Calculations on a Ca2MnO4(010) slab (Pbam) (9.2 Å slab) with HSE yield a net moment of 0.43 μB per atom. With TASK, we obtain for a Pb-on-In substitution (PbIn) (site 2 of 3) in Sc5In3N8 (P4mm) (Pb doping level: 16.7%) (remark: doubtful) a net spin moment of the cell of 0.250 μB and a largest spin moment on one atom of 0.094 μB. With r²SCAN, we obtain for a PtFeO2(11-20) slab (R-3m) (5.6 Å slab) a density of states within about 0.2 eV of the Fermi level of 0.441 states/eV per atom, a spin polarisation near the Fermi level of 32.76 % and a largest spin moment on one atom of 3.932 μB. Calculations on a Co3Ni(111) slab (Pm-3m) (10.0 Å slab) with HSE (remark: doubtful: the cells may be in different spin or electronic states, so their differences needn't come from the stated change) yield a density of states within about 0.2 eV of the Fermi level of 0.217 states/eV per atom, a spin polarisation near the Fermi level of 19.69 % and a largest spin moment on one atom of 2.149 μB. With GGA-PBEsol, we obtain for a Hf-on-Ta substitution (HfTa) (site 2 of 2) in Ta2NbWSi8 (P2/m) (substituted fraction x = 1/8) a substitution energy of 0.39 eV. Calculations on Fe10B4GaGe (I422) with MACE-MPA-0 (machine-learned potential) yield a transverse speed of sound in a polycrystal of 3.643 km/s and an elastic Debye temperature of 558.7 K. Calculations on an As-on-N substitution (As_N) (site 4 of 5) in Nb4V2CN5 (P3m1) (substituted fraction x = 1/20) with SG4 yield a density of states within about 0.4 eV of the Fermi level of 0.401 states/eV per atom. Calculations on a W4Mo4Cr(010) slab (Fmmm) (9.3 Å slab) with GGA-PBEsol (remark: doubtful) yield a density of states within about 0.2 eV of the Fermi level of 0.686 states/eV per atom. Calculations on a Mg3Y2Sc(110) slab (P4/mmm) (5.2 Å slab) with PET-OMAD-S (machine-learned potential) yield a surface energy of 0.92 J/m². Calculations on a Cr-on-Fe substitution (CrFe) in MnFe3Si4 (R3) (substituted fraction x = 1/12) with MACE-MPA-0 (machine-learned potential) yield a substitution energy of 0.47 eV. Calculations on FePdP (P4/nmm) with r2SCAN+rVV10 yield a density of states within about 0.2 eV of the Fermi level of 0.845 states/eV per atom. Calculations on an IrCo2Ga(110) slab (F-43m) (4.1 Å slab) with PBEsol+SOC yield a work function of 4.86 eV. With DFT-LDA, we obtain for a neutral N-site vacancy (VN) in CsNiC2N2Br (I4/mmm) (supercell size: 28 atoms) a calculated gap between filled and empty levels of 0.000 eV. With r2SCAN+SOC, we obtain for a neutral Se-site vacancy (VSe) (site 8 of 8) in Cd5Zn3Se8 (Cm) (32-atom supercell, referenced to the pure elements) (remark: doubtful: it includes the strain energy of another functional's geometry) a defect formation energy of 3.01 eV. Calculations on a V7Ru5(010) slab (Cmmm) (12.6 Å slab) with DFT-LDA yield a density of states within about 0.2 eV of the Fermi level of 0.899 states/eV per atom. With r²SCAN, we obtain for a Fe3Ga2(10-11) slab (R-3m) (10.1 Å slab) a work function of 4.37 eV.